{"formula": "In3BP3As", "sg": "P3m1, No. 156", "xc": "r2SCAN meta-GGA", "formation energy [eV/atom]": 0.0}
{"formula": "Al2Ru", "sg": "Cmcm, No. 63", "xc": "vdW-DF2", "formation energy [eV/atom]": -0.6}
{"formula": "VNb2Ta3As3P3", "sg": "C2, No. 5", "xc": "rSCAN", "remark": "doubtful: it includes the strain energy of another functional's geometry", "formation energy [eV/atom]": -0.8}
{"formula": "Pd5CoC2", "sg": "C2, No. 5", "xc": "DFT (PBEsol)", "formation energy [eV/atom]": 0.2}
{"formula": "AlW4GeC2", "sg": "P-6m2, No. 187", "xc": "r2SCAN meta-GGA", "formation energy [eV/atom]": 0.1}
{"formula": "Cd5S2Se3", "sg": "I4/mmm, No. 139", "xc": "DFT-LDA", "remark": "doubtful: it includes the strain energy of another functional's geometry", "formation energy [eV/atom]": -0.5}
{"formula": "Sn2Ru", "sg": "I4/mcm, No. 140", "xc": "r2SCAN+SOC", "formation energy [eV/atom]": -0.1}
{"formula": "FeCo3Pd", "sg": "P21/m", "xc": "mBEEF", "remark": "doubtful: it includes the strain energy of another functional's geometry", "formation energy [eV/atom]": -0.1}
{"formula": "NiAgF4", "sg": "Cmmm", "xc": "vdW-DF-C09", "formation energy [eV/atom]": -1.5}
{"formula": "InCu4Mg", "sg": "F-43m, No. 216", "xc": "PET-OMat-S (machine-learned potential)", "formation energy [eV/atom]": -0.1}
{"formula": "AuSb3O6", "sg": "P2/m, No. 10", "xc": "SevenNet-l3i5+D3(BJ) (machine-learned potential)", "formation energy [eV/atom]": -0.9}
{"formula": "CdCu2O4", "sg": "I41/a, No. 88", "xc": "WC", "remark": "doubtful: it includes the strain energy of another functional's geometry", "formation energy [eV/atom]": -0.7}
{"formula": "MgLi2GeTe4", "sg": "I-4, No. 82", "xc": "PET-OMat-S (machine-learned potential)", "formation energy [eV/atom]": -0.6}
{"formula": "HfBa2S4", "sg": "Pbam, No. 55", "xc": "PET-OMAD-S (machine-learned potential)", "formation energy [eV/atom]": -1.9}
{"formula": "GaInPAs", "sg": "Pmn21, No. 31", "xc": "DFT (PBEsol)", "formation energy [eV/atom]": -0.3}
{"formula": "Mg3Ir2Sc3", "sg": "P-62m, No. 189", "xc": "r2SCAN meta-GGA", "formation energy [eV/atom]": -0.6}